Relaxed structures from a DFT study of CH3 adsorbed on Al-terminated Al3Ta(110) precovered with 8.6 CH3 per nm²

They can include metastable forms and reference structures, such as a clean host or a free molecule. Learned potentials proposed many of the starting structures, and made any amorphous part.

A slab (Al66C13H39Ta18), relaxed in rev-vdW-DF2 with the first 48 atoms held:
136
Lattice="10.8783 0 0 -2.7196 12.8247 0 0 0 25" pbc="T T F"
Al 1.36 2.138 6
Al 4.079 2.138 6
Al 6.799 2.138 6
Al 9.518 2.138 6
Al -1.36 6.412 6
Al 1.36 6.412 6
Al 4.079 6.412 6
Al 6.799 6.412 6
Al -1.36 10.687 6
Al 1.36 10.687 6
Al 4.079 10.687 6
Al 6.799 10.687 6
Al 0 0 7.36
Ta 2.72 0 7.36
Al 5.439 0 7.36
Ta 8.159 0 7.36
Ta 0 4.275 7.36
Al 2.72 4.275 7.36
Ta 5.439 4.275 7.36
Al 8.159 4.275 7.36
Al 0 8.55 7.36
Ta 2.72 8.55 7.36
Al 5.439 8.55 7.36
Ta 8.159 8.55 7.36
Al 1.36 2.138 8.72
Al 4.079 2.138 8.72
Al 6.799 2.138 8.72
Al 9.518 2.138 8.72
Al -1.36 6.412 8.72
Al 1.36 6.412 8.72
Al 4.079 6.412 8.72
Al 6.799 6.412 8.72
Al -1.36 10.687 8.72
Al 1.36 10.687 8.72
Al 4.079 10.687 8.72
Al 6.799 10.687 8.72
Ta 0 0 10.079
Al 2.72 0 10.079
Ta 5.439 0 10.079
Al 8.159 0 10.079
Al 0 4.275 10.079
Ta 2.72 4.275 10.079
Al 5.439 4.275 10.079
Ta 8.159 4.275 10.079
Ta 0 8.55 10.079
Al 2.72 8.55 10.079
Ta 5.439 8.55 10.079
Al 8.159 8.55 10.079
Al 6.806 2.168 11.386
Al -1.337 6.433 11.449
Al 1.376 6.401 11.433
Al 6.79 6.426 11.443
Al -1.378 10.691 11.433
Al 1.351 10.671 11.449
Al 4.059 10.662 11.449
Al 6.78 10.704 11.438
Al 1.358 2.137 11.462
Al 4.101 2.108 11.454
Al 9.515 2.166 11.471
Al 4.071 6.385 11.463
Ta 8.123 0.015 12.708
Ta 8.126 8.595 12.68
Ta -0.024 12.788 12.66
Ta 5.495 4.255 12.789
Ta 2.692 8.515 12.811
Al 2.79 4.103 12.942
Ta 0.046 4.281 12.878
Al 8.228 4.413 12.925
Al -0.052 8.669 12.868
Al 2.703 12.757 12.898
Al 8.132 12.793 12.943
Al 5.406 8.607 12.956
Al 6.796 2.038 13.982
Al 1.316 6.32 14.032
Al 1.354 1.904 14.243
Al 4.029 1.865 14.235
Al 4.108 6.241 14.219
Al 9.43 6.629 14.25
Al 6.782 6.667 14.19
Al 4.047 10.636 14.248
Al 6.774 10.779 14.228
Al 9.481 2.025 14.283
Al -1.386 10.632 14.264
Al 1.295 10.958 14.266
H 5.841 4.476 14.915
H 2.387 8.701 14.987
C 6.584 3.656 15.176
C 0.604 4.646 15.267
C 1.674 7.87 15.273
H 7.521 4.16 15.438
H 1.364 3.932 15.584
H 0.75 8.373 15.57
H -0.363 4.333 15.67
H 0.824 5.537 15.89
H 6.139 3.245 16.091
C 3.738 5.674 16.134
C 4.428 10.041 16.146
C 6.974 11.602 16.062
H 7.847 12.267 16.107
C 4.542 1.654 16.176
H 2.86 5.028 16.248
C 6.472 7.036 16.151
H 2.163 7.442 16.158
H 5.381 9.506 16.237
C -1.295 10.163 16.223
C 1.605 11.178 16.239
H 6.077 12.222 16.198
C 1.407 1.792 16.264
C 9.04 2.143 16.262
C -1.317 6.671 16.265
H 5.556 1.267 16.367
H 4.607 5.071 16.438
H 5.455 7.35 16.395
H 7.128 7.894 16.355
H 1.529 0.723 16.51
H 7.992 1.868 16.454
H 3.636 9.345 16.456
H -0.425 9.551 16.49
H 8.683 9.578 16.455
H 2.488 11.793 16.452
H 3.846 0.911 16.579
H 8.981 7.525 16.622
H 0.724 11.722 16.603
H 2.257 2.328 16.702
H 4.414 2.586 16.749
H 9.205 3.137 16.709
H 9.117 5.76 16.701
H -0.313 6.781 16.695
H 9.648 1.416 16.814
H 0.507 2.168 16.758
H 6.751 6.211 16.823
H 1.689 10.245 16.811
H 3.656 6.49 16.867
H 4.445 10.877 16.858
H 7.037 10.885 16.891
H -1.291 11.049 16.873

A slab (Al66C13H39Ta18), relaxed in rev-vdW-DF2 with the first 48 atoms held:
136
Lattice="10.8783 0 0 -2.7196 12.8247 0 0 0 25" pbc="T T F"
Al 1.36 2.138 6
Al 4.079 2.138 6
Al 6.799 2.138 6
Al 9.518 2.138 6
Al -1.36 6.412 6
Al 1.36 6.412 6
Al 4.079 6.412 6
Al 6.799 6.412 6
Al -1.36 10.687 6
Al 1.36 10.687 6
Al 4.079 10.687 6
Al 6.799 10.687 6
Al 0 0 7.36
Ta 2.72 0 7.36
Al 5.439 0 7.36
Ta 8.159 0 7.36
Ta 0 4.275 7.36
Al 2.72 4.275 7.36
Ta 5.439 4.275 7.36
Al 8.159 4.275 7.36
Al 0 8.55 7.36
Ta 2.72 8.55 7.36
Al 5.439 8.55 7.36
Ta 8.159 8.55 7.36
Al 1.36 2.138 8.72
Al 4.079 2.138 8.72
Al 6.799 2.138 8.72
Al 9.518 2.138 8.72
Al -1.36 6.412 8.72
Al 1.36 6.412 8.72
Al 4.079 6.412 8.72
Al 6.799 6.412 8.72
Al -1.36 10.687 8.72
Al 1.36 10.687 8.72
Al 4.079 10.687 8.72
Al 6.799 10.687 8.72
Ta 0 0 10.079
Al 2.72 0 10.079
Ta 5.439 0 10.079
Al 8.159 0 10.079
Al 0 4.275 10.079
Ta 2.72 4.275 10.079
Al 5.439 4.275 10.079
Ta 8.159 4.275 10.079
Ta 0 8.55 10.079
Al 2.72 8.55 10.079
Ta 5.439 8.55 10.079
Al 8.159 8.55 10.079
Al 1.371 2.147 11.437
Al 4.105 2.132 11.434
Al 9.521 2.14 11.449
Al 1.353 6.443 11.382
Al -1.382 10.706 11.448
Al 1.37 10.699 11.445
Al 6.78 10.679 11.436
Al 6.825 2.107 11.458
Al -1.358 6.448 11.475
Al 4.055 6.378 11.457
Al 6.797 6.412 11.46
Al 4.087 10.662 11.464
Ta 2.742 0.037 12.67
Ta 5.467 4.223 12.672
Ta 0.029 4.308 12.688
Ta 2.664 8.528 12.785
Ta 5.473 12.8 12.814
Al 0.047 0.096 12.861
Al 2.744 4.159 12.933
Al 8.175 4.279 12.921
Al 5.368 8.376 12.942
Ta 8.111 8.554 12.882
Al -0.069 8.696 12.927
Al 5.47 0.09 12.966
Al 1.373 6.302 13.975
Al 6.847 10.598 14.034
Al 9.586 2.405 14.226
Al 4.124 6.136 14.239
Al 6.799 6.192 14.247
Al 4.049 10.515 14.218
Al -1.27 10.91 14.249
Al 1.378 10.966 14.191
Al 1.394 2.023 14.263
Al 6.822 2.134 14.273
Al 4.103 2.233 14.27
Al -1.311 6.291 14.286
H 2.29 8.764 14.91
H 8.5 0.16 14.987
C 1.544 7.942 15.154
C 7.57 8.923 15.275
C 6.479 12.145 15.278
H 0.602 8.441 15.409
H 6.82 8.202 15.599
H 7.408 12.633 15.584
H 8.542 8.624 15.679
H 7.339 9.815 15.893
C 9.243 2.933 16.135
H 1.975 7.528 16.073
C 4.42 9.931 16.127
C 6.61 1.49 16.182
C 1.111 1.648 16.223
C 3.899 2.718 16.212
H 8.354 3.573 16.226
C 3.613 5.991 16.187
H 5.291 9.273 16.23
C 1.698 11.323 16.151
H 5.977 11.722 16.158
H 5.703 0.886 16.296
C 6.752 6.069 16.267
C -0.883 6.367 16.266
C -1.392 10.958 16.266
H 3.018 3.342 16.392
H 10.119 3.547 16.387
H 2.602 5.606 16.393
H 3.545 9.334 16.426
H 2.72 11.626 16.394
H 1.052 12.188 16.358
H 7.462 0.86 16.465
H 1.962 1.033 16.542
H 0.196 1.097 16.468
H 4.786 3.311 16.463
H 6.61 5.001 16.509
H 0.17 6.106 16.452
H 4.31 5.269 16.622
H -0.817 11.823 16.611
H 5.915 6.62 16.712
H 3.737 6.948 16.719
H -1.071 7.343 16.743
H -0.934 10.057 16.708
H 8.484 11.06 16.699
H 1.11 2.567 16.825
H 9.399 5.612 16.793
H 7.662 6.424 16.759
H 1.413 10.499 16.822
H 3.857 1.857 16.892
H 9.162 2.119 16.865
H 6.557 2.317 16.902
H 4.514 10.737 16.869

A slab (Al66C13H39Ta18), relaxed in rev-vdW-DF2 with the first 48 atoms held:
136
Lattice="10.8783 0 0 -2.7196 12.8247 0 0 0 25" pbc="T T F"
Al 1.36 2.138 6
Al 4.079 2.138 6
Al 6.799 2.138 6
Al 9.518 2.138 6
Al -1.36 6.412 6
Al 1.36 6.412 6
Al 4.079 6.412 6
Al 6.799 6.412 6
Al -1.36 10.687 6
Al 1.36 10.687 6
Al 4.079 10.687 6
Al 6.799 10.687 6
Al 0 0 7.36
Ta 2.72 0 7.36
Al 5.439 0 7.36
Ta 8.159 0 7.36
Ta 0 4.275 7.36
Al 2.72 4.275 7.36
Ta 5.439 4.275 7.36
Al 8.159 4.275 7.36
Al 0 8.55 7.36
Ta 2.72 8.55 7.36
Al 5.439 8.55 7.36
Ta 8.159 8.55 7.36
Al 1.36 2.138 8.72
Al 4.079 2.138 8.72
Al 6.799 2.138 8.72
Al 9.518 2.138 8.72
Al -1.36 6.412 8.72
Al 1.36 6.412 8.72
Al 4.079 6.412 8.72
Al 6.799 6.412 8.72
Al -1.36 10.687 8.72
Al 1.36 10.687 8.72
Al 4.079 10.687 8.72
Al 6.799 10.687 8.72
Ta 0 0 10.079
Al 2.72 0 10.079
Ta 5.439 0 10.079
Al 8.159 0 10.079
Al 0 4.275 10.079
Ta 2.72 4.275 10.079
Al 5.439 4.275 10.079
Ta 8.159 4.275 10.079
Ta 0 8.55 10.079
Al 2.72 8.55 10.079
Ta 5.439 8.55 10.079
Al 8.159 8.55 10.079
Al 6.814 2.157 11.397
Al -1.343 6.435 11.45
Al 1.367 6.404 11.43
Al 6.783 6.422 11.432
Al -1.387 10.7 11.427
Al 1.355 10.677 11.444
Al 6.775 10.717 11.383
Al 1.363 2.14 11.454
Al 4.108 2.101 11.463
Al 9.513 2.159 11.465
Al 4.059 6.373 11.458
Al 4.068 10.656 11.462
Ta 8.107 8.594 12.663
Ta -0.022 12.786 12.662
Ta 5.494 4.257 12.791
Ta 2.666 8.511 12.807
Ta 5.431 12.815 12.842
Al 0.01 0.035 12.876
Ta 0.042 4.287 12.872
Al 8.218 4.431 12.934
Al 5.368 8.515 12.915
Al -0.074 8.695 12.889
Al 2.708 12.745 12.942
Al 2.786 4.099 12.962
Al 6.797 2.099 13.984
Al 1.298 6.319 14.023
Al 6.785 10.584 13.982
Al 1.358 1.936 14.245
Al 4.023 1.852 14.249
Al 4.093 6.228 14.226
Al 6.779 6.615 14.177
Al 9.414 6.647 14.239
Al 9.512 2.234 14.258
Al 3.981 10.516 14.252
Al -1.414 10.688 14.253
Al 1.267 10.906 14.265
H 5.756 4.467 14.961
H 2.352 8.681 15.014
H 8.443 0.061 15.095
C 6.498 3.656 15.233
C 0.537 4.678 15.287
C 1.627 7.859 15.279
C 6.496 12.084 15.294
H 7.421 4.174 15.512
H 1.257 3.933 15.622
H 0.702 8.368 15.569
H 7.427 12.598 15.554
H -0.441 4.436 15.711
H 0.815 5.573 15.88
H 6.039 3.226 16.129
C 3.706 5.686 16.145
C 6.427 7.053 16.121
C 4.528 1.557 16.18
C 9.035 2.24 16.245
H 2.098 7.412 16.165
C 4.381 10.089 16.187
C -1.738 10.514 16.242
H 6.092 11.601 16.192
H 5.545 1.161 16.341
C 1.413 1.813 16.268
H 2.813 5.058 16.258
C -1.343 6.804 16.25
H 5.423 7.442 16.317
H 7.133 7.864 16.343
H 5.37 9.63 16.328
C 1.422 11.047 16.272
H 7.995 1.93 16.426
H 1.527 0.744 16.508
H 3.83 0.793 16.539
H 4.559 5.067 16.459
H 9.073 7.764 16.515
H 3.638 9.352 16.527
H 8.163 10.051 16.453
H 0.536 11.597 16.614
H 2.303 11.636 16.551
H 2.273 2.337 16.703
H 9.155 3.237 16.701
H 8.95 6.009 16.741
H -0.344 6.798 16.701
H -0.97 9.867 16.692
H 9.663 1.541 16.809
H 0.523 2.195 16.773
H 4.401 2.451 16.811
H 6.614 6.224 16.819
H 1.46 10.093 16.814
H -1.706 11.482 16.767
H 3.638 6.509 16.872
H 4.306 10.955 16.862

A slab (Al66C13H39Ta18), relaxed in rev-vdW-DF2 with the first 48 atoms held:
136
Lattice="10.8783 0 0 -2.7196 12.8247 0 0 0 25" pbc="T T F"
Al 1.36 2.138 6
Al 4.079 2.138 6
Al 6.799 2.138 6
Al 9.518 2.138 6
Al -1.36 6.412 6
Al 1.36 6.412 6
Al 4.079 6.412 6
Al 6.799 6.412 6
Al -1.36 10.687 6
Al 1.36 10.687 6
Al 4.079 10.687 6
Al 6.799 10.687 6
Al 0 0 7.36
Ta 2.72 0 7.36
Al 5.439 0 7.36
Ta 8.159 0 7.36
Ta 0 4.275 7.36
Al 2.72 4.275 7.36
Ta 5.439 4.275 7.36
Al 8.159 4.275 7.36
Al 0 8.55 7.36
Ta 2.72 8.55 7.36
Al 5.439 8.55 7.36
Ta 8.159 8.55 7.36
Al 1.36 2.138 8.72
Al 4.079 2.138 8.72
Al 6.799 2.138 8.72
Al 9.518 2.138 8.72
Al -1.36 6.412 8.72
Al 1.36 6.412 8.72
Al 4.079 6.412 8.72
Al 6.799 6.412 8.72
Al -1.36 10.687 8.72
Al 1.36 10.687 8.72
Al 4.079 10.687 8.72
Al 6.799 10.687 8.72
Ta 0 0 10.079
Al 2.72 0 10.079
Ta 5.439 0 10.079
Al 8.159 0 10.079
Al 0 4.275 10.079
Ta 2.72 4.275 10.079
Al 5.439 4.275 10.079
Ta 8.159 4.275 10.079
Ta 0 8.55 10.079
Al 2.72 8.55 10.079
Ta 5.439 8.55 10.079
Al 8.159 8.55 10.079
Al 4.098 2.123 11.444
Al 1.362 6.416 11.412
Al -1.374 10.706 11.424
Al 6.777 10.707 11.377
Al 1.368 2.146 11.464
Al 6.825 2.114 11.463
Al 9.527 2.15 11.466
Al -1.35 6.423 11.459
Al 4.065 6.388 11.455
Al 6.793 6.416 11.45
Al 1.374 10.696 11.453
Al 4.08 10.656 11.463
Ta 2.724 0 12.679
Ta 5.482 4.244 12.709
Ta 8.118 8.59 12.684
Ta 0.047 4.299 12.839
Ta 2.67 8.524 12.797
Al -2.69 12.823 12.827
Ta 5.466 12.785 12.806
Al 2.783 4.188 12.861
Al -0.068 8.684 12.876
Al 5.455 0.025 12.967
Al 5.383 8.438 12.958
Al 8.169 4.343 13.065
Al 1.324 6.338 14.001
Al 6.779 10.55 13.979
Al 6.797 2.104 14.244
Al 4.074 2.204 14.25
Al 9.527 2.313 14.241
Al 6.782 6.425 14.228
Al 9.442 6.581 14.224
Al 3.999 10.553 14.221
Al 1.294 10.938 14.244
Al 1.372 1.818 14.27
Al 4.129 6.157 14.254
Al -1.401 10.66 14.258
H 8.544 0.145 14.941
H 2.364 8.725 14.991
C 0.68 4.665 15.239
C 1.61 7.921 15.228
C 6.501 12.099 15.225
H 1.359 3.864 15.54
H 0.684 8.437 15.497
H 7.455 12.55 15.508
H -0.287 4.517 15.715
H 1.083 5.519 15.825
H 5.487 0.804 16.145
C 6.446 1.331 16.091
C 6.629 7.08 16.134
H 2.048 7.47 16.128
H 6.012 11.7 16.121
C 1.173 1.402 16.235
C 9.178 2.62 16.215
C 3.858 2.738 16.178
C 3.798 6.008 16.24
C -1.199 6.775 16.224
C 4.383 10.105 16.158
C -1.704 10.517 16.248
C 1.431 11.166 16.242
H 7.227 0.594 16.316
H 5.658 7.542 16.323
H 7.392 7.852 16.281
H 5.368 9.636 16.305
H 2.001 0.705 16.435
H 4.759 3.315 16.425
H 2.999 3.392 16.36
H 8.39 3.378 16.357
H 0.236 0.894 16.488
H 2.883 5.486 16.543
H -1.579 7.766 16.502
H 3.629 9.376 16.491
H 8.202 10.047 16.469
H 2.357 11.681 16.52
H 0.59 11.815 16.526
H 4.638 5.409 16.618
H -0.187 6.696 16.631
H 10.091 3.001 16.689
H 9.059 6.024 16.74
H -0.927 9.88 16.695
H 8.885 1.721 16.768
H 3.828 6.978 16.757
H 1.365 10.241 16.831
H 4.314 10.969 16.835
H -1.669 11.489 16.759
H 3.789 1.885 16.864
H 6.455 2.095 16.879
H 1.276 2.248 16.926
H 6.781 6.28 16.876

A slab (Al66C13H39Ta18), relaxed in rev-vdW-DF2 with the first 48 atoms held:
136
Lattice="10.8783 0 0 -2.7196 12.8247 0 0 0 25" pbc="T T F"
Al 1.36 2.138 6
Al 4.079 2.138 6
Al 6.799 2.138 6
Al 9.518 2.138 6
Al -1.36 6.412 6
Al 1.36 6.412 6
Al 4.079 6.412 6
Al 6.799 6.412 6
Al -1.36 10.687 6
Al 1.36 10.687 6
Al 4.079 10.687 6
Al 6.799 10.687 6
Al 0 0 7.36
Ta 2.72 0 7.36
Al 5.439 0 7.36
Ta 8.159 0 7.36
Ta 0 4.275 7.36
Al 2.72 4.275 7.36
Ta 5.439 4.275 7.36
Al 8.159 4.275 7.36
Al 0 8.55 7.36
Ta 2.72 8.55 7.36
Al 5.439 8.55 7.36
Ta 8.159 8.55 7.36
Al 1.36 2.138 8.72
Al 4.079 2.138 8.72
Al 6.799 2.138 8.72
Al 9.518 2.138 8.72
Al -1.36 6.412 8.72
Al 1.36 6.412 8.72
Al 4.079 6.412 8.72
Al 6.799 6.412 8.72
Al -1.36 10.687 8.72
Al 1.36 10.687 8.72
Al 4.079 10.687 8.72
Al 6.799 10.687 8.72
Ta 0 0 10.079
Al 2.72 0 10.079
Ta 5.439 0 10.079
Al 8.159 0 10.079
Al 0 4.275 10.079
Ta 2.72 4.275 10.079
Al 5.439 4.275 10.079
Ta 8.159 4.275 10.079
Ta 0 8.55 10.079
Al 2.72 8.55 10.079
Ta 5.439 8.55 10.079
Al 8.159 8.55 10.079
Al 4.091 2.092 11.444
Al 6.807 2.153 11.389
Al -1.337 6.418 11.444
Al 1.387 6.404 11.42
Al 6.786 6.419 11.435
Al -1.365 10.716 11.367
Al 1.356 10.668 11.442
Al 6.795 10.7 11.442
Al 1.358 2.135 11.452
Al 9.513 2.166 11.464
Al 4.08 6.389 11.496
Al 4.061 10.675 11.459
Ta 8.146 0.002 12.694
Ta 8.148 8.585 12.65
Ta 5.507 4.219 12.8
Al 0.004 8.544 12.837
Ta 2.733 8.528 12.826
Ta -0.038 12.783 12.791
Al 10.821 0.051 12.876
Al 2.787 4.162 12.919
Ta 0.037 4.284 12.878
Al 2.696 12.729 12.937
Al 8.225 4.416 12.954
Al 5.427 8.621 13.005
Al -1.399 10.541 13.938
Al 6.842 2.011 13.982
Al 1.337 6.33 13.996
Al 4.072 1.958 14.217
Al 1.362 2.16 14.244
Al 6.808 6.632 14.167
Al 9.435 6.662 14.237
Al 1.392 10.622 14.222
Al 9.515 2.023 14.272
Al 4.17 6.134 14.29
Al 6.817 10.62 14.271
Al 4.116 10.781 14.274
H 2.318 0.016 14.986
H 5.96 4.406 15.004
H 2.682 8.555 15.082
C -1.196 12.061 15.208
C 6.679 3.572 15.257
C 0.374 4.792 15.297
C 1.957 7.722 15.31
H -2.123 12.598 15.434
H 7.629 4.063 15.509
H 1.09 4.072 15.679
H -0.613 4.529 15.695
H 1.056 8.223 15.665
H 0.613 5.708 15.868
C 4.593 1.499 16.119
C 6.359 7.027 16.108
H 2.44 7.21 16.147
H -0.817 11.614 16.134
H 5.611 1.095 16.224
H 6.244 3.137 16.167
H 2.778 5.005 16.234
C 3.775 5.457 16.159
C -1.314 7.08 16.213
H 5.415 7.576 16.241
C 1.111 10.478 16.232
C 4.115 11.243 16.236
C 9.204 1.866 16.264
C 1.599 2.171 16.288
H 9.096 8.07 16.33
C 7.161 10.552 16.259
H 3.91 0.698 16.435
H 4.498 4.656 16.375
H 7.156 7.71 16.419
H 4.982 11.884 16.437
H 8.179 1.523 16.474
H 0.198 9.938 16.53
H 8.141 10.1 16.479
H 3.215 11.809 16.499
H 2.372 2.881 16.616
H 9.883 1.102 16.674
H 1.879 1.188 16.68
H -0.313 7.145 16.658
H 1.958 9.946 16.679
H 6.398 9.924 16.741
H 1.079 11.476 16.692
H 7.129 11.543 16.735
H 4.48 2.329 16.832
H 0.664 2.461 16.781
H 9.368 2.798 16.829
H 6.355 6.157 16.779
H 8.987 6.364 16.821
H 4.171 10.365 16.899
H 3.87 6.197 16.967

A slab (Al66C12H36Ta18), relaxed in rev-vdW-DF2 with the first 48 atoms held:
132
Lattice="10.8783 0 0 -2.7196 12.8247 0 0 0 25" pbc="T T F"
Al 1.36 2.138 6
Al 4.079 2.138 6
Al 6.799 2.138 6
Al 9.518 2.138 6
Al -1.36 6.412 6
Al 1.36 6.412 6
Al 4.079 6.412 6
Al 6.799 6.412 6
Al -1.36 10.687 6
Al 1.36 10.687 6
Al 4.079 10.687 6
Al 6.799 10.687 6
Al 0 0 7.36
Ta 2.72 0 7.36
Al 5.439 0 7.36
Ta 8.159 0 7.36
Ta 0 4.275 7.36
Al 2.72 4.275 7.36
Ta 5.439 4.275 7.36
Al 8.159 4.275 7.36
Al 0 8.55 7.36
Ta 2.72 8.55 7.36
Al 5.439 8.55 7.36
Ta 8.159 8.55 7.36
Al 1.36 2.138 8.72
Al 4.079 2.138 8.72
Al 6.799 2.138 8.72
Al 9.518 2.138 8.72
Al -1.36 6.412 8.72
Al 1.36 6.412 8.72
Al 4.079 6.412 8.72
Al 6.799 6.412 8.72
Al -1.36 10.687 8.72
Al 1.36 10.687 8.72
Al 4.079 10.687 8.72
Al 6.799 10.687 8.72
Ta 0 0 10.079
Al 2.72 0 10.079
Ta 5.439 0 10.079
Al 8.159 0 10.079
Al 0 4.275 10.079
Ta 2.72 4.275 10.079
Al 5.439 4.275 10.079
Ta 8.159 4.275 10.079
Ta 0 8.55 10.079
Al 2.72 8.55 10.079
Ta 5.439 8.55 10.079
Al 8.159 8.55 10.079
Al 6.788 6.396 11.343
Al 4.078 2.116 11.44
Al 9.551 2.15 11.439
Al 1.334 6.421 11.405
Al 4.08 6.407 11.439
Al -1.379 10.695 11.449
Al 6.781 10.724 11.383
Al 6.818 2.109 11.466
Al 9.499 6.413 11.465
Al 1.361 10.685 11.464
Al 4.072 10.667 11.475
Al 1.373 2.167 11.565
Ta 5.468 4.237 12.695
Ta 8.065 8.558 12.684
Ta 0 12.784 12.744
Al 2.795 4.315 12.797
Ta 0.005 4.359 12.777
Ta 2.654 8.509 12.837
Ta 5.477 12.812 12.829
Al 0.039 0.096 12.876
Al -0.09 8.59 12.892
Al 5.462 0.002 13.013
Al 8.167 4.261 13.035
Al 5.354 8.482 12.978
Al 6.768 6.389 13.898
Al 1.289 6.394 14.044
Al 6.762 10.589 13.958
Al 3.956 2.177 14.156
Al 9.521 2.21 14.151
Al 6.755 2.148 14.276
Al 4.179 6.253 14.26
Al 9.344 6.548 14.27
Al -1.433 10.48 14.281
Al 3.998 10.513 14.259
Al 1.29 10.825 14.253
H 0.795 3.581 14.684
H 8.494 0.088 15.053
C 0.852 4.635 15.071
Al 2.045 0.423 15.188
H 2.383 8.605 15.18
C 6.494 12.067 15.295
C 1.677 7.776 15.44
H 1.851 4.655 15.536
H 7.434 12.553 15.572
H 0.746 8.263 15.757
H 0.1 4.769 15.853
C 9.809 2.401 16.127
C 3.618 2.629 16.108
C 4.416 10.05 16.188
H 6.04 11.624 16.189
C 6.634 1.786 16.258
H 2.624 3.045 16.322
H 4.351 3.429 16.289
C 4.297 6.188 16.271
C 9.34 6.486 16.281
H 2.155 7.262 16.284
H 8.247 9.544 16.341
H 5.418 9.604 16.302
C -1.689 10.109 16.256
C 1.487 11.062 16.257
H -0.034 2.612 16.414
H 9.2 3.266 16.437
H 5.749 1.176 16.485
H 5.201 5.603 16.512
H 3.699 9.286 16.515
H 2.177 11.898 16.456
H 7.508 1.227 16.613
H 8.971 5.504 16.622
H 8.623 7.245 16.63
H -0.882 9.443 16.601
H 9.475 1.534 16.708
H 4.423 7.19 16.709
H 0.511 11.324 16.686
H 6.561 2.716 16.845
H 3.457 5.694 16.785
H -0.581 6.679 16.788
H 1.843 10.191 16.82
H 3.814 1.843 16.851
H 4.329 10.896 16.887
H -1.74 10.955 16.95
C 1.488 0.553 17.087
H 0.502 0.113 17.283
H 1.463 1.593 17.433
H 2.226 0.023 17.71
